Computed values

r2SCAN meta-GGA gives AuCuSn<sub>3</sub> [P-1] a density of states within about 0.2 eV of the Fermi level of 0.403 states/eV per atom.
BEEF-vdW gives a (1 1 0)-oriented surface of Pd<sub>4</sub>Cu [I4/mmm] (7.7-Å-thick slab) a density of states within about 0.2 eV of the Fermi level of 1.590 states/eV per atom.
r2SCAN meta-GGA predicts that a (1 0 0)-oriented surface of CrRh<sub>3</sub> [I4/mmm] (3.7-Å-thick slab) (remark: doubtful) has a density of states within about 0.2 eV of the Fermi level of 1.163 states/eV per atom, a spin polarisation near the Fermi level of 64.61 % and a largest spin moment on one atom of 2.718 μB.
GGA-PBEsol gives a (0 0 1)-oriented surface of Nb<sub>2</sub>Ru [I4/mmm] (4.8-Å-thick slab) a density of states within about 0.2 eV of the Fermi level of 1.431 states/eV per atom.
GGA-PBEsol gives a (11-20)-oriented surface of Sc<sub>2</sub>SbS [R3m] (5.6-Å-thick slab) a density of states within about 0.2 eV of the Fermi level of 0.671 states/eV per atom.
GGA-PBEsol predicts that the (110) surface of Ti3Ru2 [P4/mmm] (8.6 Å film) has a density of states within about 0.2 eV of the Fermi level of 0.774 states/eV per atom.
MS-PBEl predicts that the (101) surface of BaPd4Ge4 [I4/m] (8.3 Å film) has a density of states within about 0.2 eV of the Fermi level of 0.390 states/eV per atom.
HSE06 hybrid DFT gives a (1 1 0)-oriented surface of Sc<sub>4</sub>PdAg<sub>3</sub> [P4/mmm] (11.8-Å-thick slab) (remark: doubtful: the k-mesh, or the interpolation on it, may be too coarse) a density of states within about 0.2 eV of the Fermi level of 0.629 states/eV per atom.